Calculated properties

optPBE-vdW gives Na$_{2}$InBS$_{4}$ in I-4, tetragonal a hole effective mass m$_{h}$* harmonically averaged over directions of 0.619 m_0.